Compound	Symmetry	Case	Functional	Remark	Result
Ba3FeN3	P63/m	S substituting for N, 1 in 12	GGA-PBEsol	-	lattice constant a 8.017 Å; lattice constant c 5.587 Å; mean distance from the doped site to its nearest neighbour 2.134 Å; change in volume per atom 3.627 %
strontium palladium indium germanide Sr₂Pd₃InGe₄	P4̄m2, no. 115	-	r²SCAN	-	lattice constant a 4.381 Å; lattice constant c 10.78 Å
GaSBr	Pmn2₁, no. 31	aluminum substituting for gallium (Al_Ga), sublattice concentration 1/8	HSE06+D3	-	lattice constant a 3.707 Å; lattice constant b 8.170 Å; lattice constant c 5.299 Å; mean distance from the doped site to its 4 nearest neighbours 2.277 Å; change in volume per atom 0.369 %
Ag₂Cu₃Al intermetallic	-	(001)-oriented slab, slab thickness of about 13 Å, surface indexed in the ordered cell	GGA-PBEsol	-	lattice constant a 2.803 Å; lattice constant b 4.477 Å; mean distance to the nearest neighbour 2.557 Å; height between the outermost atoms 11.00 Å
Pt₇Ni₂ intermetallic	P3̄1m, no. 162	-	r²SCAN	-	lattice constant a 4.769 Å; lattice constant c 6.654 Å; density 18.79 g/cm³; mean distance to the nearest neighbour 2.662 Å; shortest distance between two atoms 2.659 Å
In₈P₅Sb₃	Pm, no. 6	arsenic substituting for antimony (As_Sb) (site 1 of 3), sublattice concentration 1/6	r²SCAN	-	lattice constant a 8.681 Å; lattice constant b 4.326 Å; lattice constant c 12.23 Å; mean distance from the doped site to its 4 nearest neighbours 2.626 Å; change in volume per atom -1.431 %
MgRuGa intermetallic	I4mm, no. 107	-	r²SCAN	-	lattice constant a 3.191 Å; lattice constant c 9.021 Å; density 7.054 g/cm³; mean distance to the nearest neighbour 2.593 Å; shortest distance between two atoms 2.527 Å
manganese zinc tungsten oxide MnZn₂WO₆	R3, no. 146	cadmium substituting for manganese (Cd_Mn), sublattice concentration 1/4	r²SCAN	not the ground state	lattice constant a 5.247 Å; lattice constant c 14.04 Å; mean distance from the doped site to its 6 nearest neighbours 2.265 Å; change in volume per atom 1.692 %
Mg3Zn4Se7	R3m	Bi substituting for Se (site 7 of 7), 1 in 21	HSE	-	lattice constant a 4.116 Å; lattice constant c 71.50 Å; mean distance from the doped site to its 4 nearest neighbours 2.815 Å; change in volume per atom 1.660 %
PtPdAuGa intermetallic	P4mm, no. 99	-	r²SCAN	-	lattice constant a 2.918 Å; lattice constant c 7.213 Å; density 15.36 g/cm³; mean distance to the nearest neighbour 2.665 Å; mean distance from Pd to its 13 nearest neighbours 2.823 Å
strontium hafnium titanium oxide Sr₄Hf₃TiO₁₂	P1̄, no. 2	-	r²SCAN	-	lattice constant a 5.713 Å; lattice constant b 5.716 Å; lattice constant c 8.097 Å
La₃Y₂ intermetallic	-	(101̄1)-oriented slab, t_film ≈ 9 Å, surface ∥ parent {733}_cubic	GGA-PBEsol	-	lattice constant a 3.602 Å; lattice constant b 29.31 Å; mean distance to the nearest neighbour 3.442 Å; height between the outermost atoms 8.261 Å